Simulation summary

amorphous InGaZnO4 (a-InGaZnO4), In atom (bonded to 5 O and 1 H; to 5 O without the defect; 2.16 Å from the defect) at interstitial H (charge -1; as H on metal; nearest metals Zn at 1.7 Å, Zn at 1.8 Å, In at 2.2 Å, Zn at 2.5 Å and In at 3.2 Å) | HSE06 on r2SCAN geometries (remark: such values missed their lab check, which had only other elements; a learned potential made the glass; usually not the lowest form at this charge) | C_Q(¹¹⁵In) 241 MHz
In-Ga-Zn oxide (amorphous, 2:1:1 metal atomic ratio), In atom (bonded to 6 O at 2.10 to 2.38 Å), defect-free, quenched sample 4 | r2SCAN with semicore states (remark: such values missed their lab check, which had only other elements; a learned potential made the glass) | C_Q(¹¹⁵In) 235 MHz
amorphous In-Ga-Zn oxide (In:Ga:Zn = 3:1:2), In atom (bonded to 5 O; 3.86 Å from the defect) at interstitial H (charge +1; as a hydroxyl; nearest metals In at 2.6 Å, In at 2.7 Å, Ga at 2.9 Å, In at 3.0 Å and Ga at 3.1 Å) | HSE06 on r2SCAN geometries (remark: such values missed their lab check, which had only other elements; a learned potential made the glass) | C_Q(¹¹⁵In) -146 MHz
amorphous In-Ga-Zn oxide (In:Ga:Zn = 4:2:3), In atom (bonded to 7 O; 3.71 Å from the defect) at an O vacancy holding one H (charge -1; as H on metal; the missing O was bonded to 2 In and 2 Zn; nearest metals Zn at 1.8 Å, Zn at 1.9 Å, In at 2.1 Å, In at 2.5 Å and Zn at 3.6 Å) | HSE06 on r2SCAN geometries (remark: such values missed their lab check, which had only other elements; a learned potential made the glass; it may ionize in a larger cell; metals trap two of the electrons, and in HSE06 such forms are almost never as stable as charge +1) | C_Q(¹¹⁵In) -103 MHz
amorphous In2O3 (a-In2O3), In atom (bonded to 5 O at 2.08 to 2.27 Å), defect-free, quenched sample 4 | r2SCAN with semicore states (remark: such values missed their lab check, which had only other elements; a learned potential made the glass) | C_Q(¹¹⁵In) -205 MHz
amorphous In-Ga-Zn oxide (In:Ga:Zn = 10:1:1), In atom (bonded to 6 O at 2.07 to 2.63 Å), defect-free, quenched sample 3 | HSE06 on r2SCAN geometries (remark: such values missed their lab check, which had only other elements; a learned potential made the glass; the sign means little, as η is near 1) | C_Q(¹¹⁵In) -273 MHz
In-Ga-Zn oxide (amorphous, 1:1:2 metal atomic ratio), In atom (bonded to 5 O; to 6 O without the defect; 2.22 Å from the defect) at an O vacancy (charge +2; the missing O was bonded to 2 In and 1 Ga; nearest metals In at 2.2 Å, Ga at 2.5 Å, In at 2.5 Å, Zn at 3.4 Å and In at 3.9 Å) | LAK on r2SCAN geometries (remark: such values missed their lab check, which had only other elements; a learned potential made the glass; includes a lasting rearrangement of the glass) | C_Q(¹¹⁵In) 184 MHz
In-Zn-O in the amorphous phase (In:Zn at. ratio 5:1), In atom (bonded to 5 O; 3.30 Å from the defect) at an O vacancy holding two H (charge +2; as one H on metal and a hydroxyl; the missing O was bonded to 3 In; nearest metals In at 2.1 Å, In at 2.1 Å, In at 2.3 Å, In at 3.4 Å and In at 3.6 Å) | LAK on r2SCAN geometries (remark: such values missed their lab check, which had only other elements; a learned potential made the glass; includes a lasting rearrangement of the glass) | C_Q(¹¹⁵In) 355 MHz
amorphous In-Ga oxide (In:Ga = 3:1), In atom (neighbours O at 2.12, 2.15, 2.15, 2.27 and 2.38 Å; H at 1.80 Å; nearest metal In at 3.30 Å; 1.8 Å from the defect) at interstitial H (charge -1; as H on metal; nearest metals In at 1.8 Å, In at 1.9 Å, Ga at 2.8 Å, Ga at 3.2 Å and In at 3.5 Å) | LAK on r2SCAN geometries (remark: such values missed their lab check, which had only other elements; a learned potential made the glass; usually not the lowest form at this charge) | C_Q(¹¹⁵In) -189 MHz | asymmetry parameter η of the electric field gradient tensor 0.84
In-Ga-Zn oxide (amorphous, 5:1:6 metal atomic ratio), In atom (bonded to 5 O at 2.05 to 2.22 Å), defect-free, quenched sample 2 | r2SCAN with semicore states (remark: such values missed their lab check, which had only other elements; a learned potential made the glass) | C_Q(¹¹⁵In) 137 MHz
In-Ga-O in the amorphous phase (In:Ga at. ratio 1:1), In atom (bonded to 4 O; 3.87 Å from the defect) at an O vacancy holding one H (charge +1; as H on metal; the missing O was bonded to 2 In and 1 Ga; nearest metals In at 1.8 Å, In at 2.0 Å, Ga at 2.8 Å, In at 3.6 Å and Ga at 3.7 Å) | LAK on r2SCAN geometries (remark: such values missed their lab check, which had only other elements; a learned potential made the glass; includes a lasting rearrangement of the glass; the sign means little, as η is near 1) | C_Q(¹¹⁵In) -282 MHz
In-Ga-Zn oxide (amorphous, 2:1:2 metal atomic ratio), In atom (bonded to 6 O at 2.10 to 2.60 Å), defect-free, quenched sample 3 | LAK on r2SCAN geometries (remark: such values missed their lab check, which had only other elements; a learned potential made the glass; the sign means little, as η is near 1) | C_Q(¹¹⁵In) -115 MHz